{"formula": "CdTe", "case": "substitutional Ru on the Cd site, spin magnetic moments of 3 and 4 μB in charge states +1 and 0, respectively, metastable in charge state +1", "xc": "HISS", "remark": "a lower electronic state was found; one charge would lose its carrier to a band; such values missed their lab check", "vertical emission energy for recombination of a conduction band electron with the defect in charge state +1 [eV]": 1.61, "vertical valence-band-to-defect transition energy, initial charge +1 [eV]": 0.23}
{"formula": "monoclinic HfO2", "case": "H–Si complex (H_i–Si_Hf), spin magnetic moments of 0 and 1 μB in charge states +1 and 0, respectively", "xc": "HISS", "remark": "one charge is never the lowest (negative U); the host also self-traps holes; such values missed their lab check", "vertical luminescence energy for valence-band hole capture, initial defect charge 0 [eV]": 1.97}
{"formula": "β-Ga2O3", "case": "vacancy–Al complex (Va_O–Al_Ga), O site: 3-fold Ga coordination, mean distance 1.91 Å, Ga site: 6-fold O coordination, mean distance 2.00 Å, net moment 0 μB (q = +2) and 1 μB (q = +1), metastable geometry for q = +2", "xc": "DFT-r2SCAN", "remark": "one charge is never the lowest (negative U); the pair isn't bound at some charges; the host also self-traps holes; such energies were too low in their lab check", "vertical luminescence energy for valence-band hole capture, initial defect charge +1 [eV]": 0.49}
{"formula": "rutile (TiO2)", "case": "substitutional Mo on the Ti site, spin magnetic moments of 0 and 1 μB in charge states +2 and +1, respectively", "xc": "HISS", "remark": "depends on the cell's size; the host also self-traps holes; such values missed their lab check", "vertical luminescence energy for valence-band hole capture, initial defect charge +1 [eV]": 1.26, "vertical valence-band-to-defect transition energy, initial charge +2 [eV]": 3.64}
{"formula": "Si", "case": "Ni–Se complex (Ni_i–Se_Si), spin magnetic moments of 0 and 1 μB in charge states +2 and +1, respectively", "xc": "DFT-HSE06", "remark": "such energies were too low in their lab check", "vertical emission energy for recombination of a conduction band electron with the defect in charge state +2 [eV]": 0.61, "vertical photoionisation energy for electron release from charge state +1 [eV]": 0.72, "vertical luminescence energy for valence-band hole capture, initial defect charge +1 [eV]": 0.42, "vertical valence-band-to-defect transition energy, initial charge +2 [eV]": 0.53}
{"formula": "GaP", "case": "H in an interstitial position, spin magnetic moments of 0 and 1 μB in charge states +1 and 0, respectively, metastable in charge state +1", "xc": "DD-r2SCAN", "remark": "one charge is never the lowest (negative U); such values missed their lab check", "vertical emission energy for recombination of a conduction band electron with the defect in charge state +1 [eV]": 0.79, "vertical photoionisation energy for electron release from charge state 0 [eV]": 1.58, "vertical luminescence energy for valence-band hole capture, initial defect charge 0 [eV]": 0.78, "vertical valence-band-to-defect transition energy, initial charge +1 [eV]": 1.56}
{"formula": "4H-SiC", "case": "vacancy–Mg complex (Va_Si–Mg_Si), kk configuration on Si sites, total magnetic moment 0 μ_B for q = 0 and 1 μ_B for q = -1, metastable configuration for q = 0", "xc": "DFT-HSE06", "remark": "the same atoms are lower as another defect; may be a broken-symmetry spin state; such energies were too low in their lab check", "vertical emission energy for recombination of a conduction band electron with the defect in charge state 0 [eV]": 2.09, "vertical photoionisation energy for electron release from charge state -1 [eV]": 2.79, "vertical luminescence energy for valence-band hole capture, initial defect charge -1 [eV]": 0.35, "vertical valence-band-to-defect transition energy, initial charge 0 [eV]": 1.05}
{"formula": "HfZrO4", "sg": "Pc, #7", "case": "H–Al complex (H_i–Al_Zr), spin magnetic moments of 1 and 0 μB in charge states -1 and -2, respectively, metastable in charge state -2", "xc": "DFT-r2SCAN", "remark": "one charge is never the lowest (negative U); one charge would lose its carrier to a band; the host also self-traps holes; such energies were too low in their lab check", "vertical luminescence energy for valence-band hole capture, initial defect charge -2 [eV]": 3.86}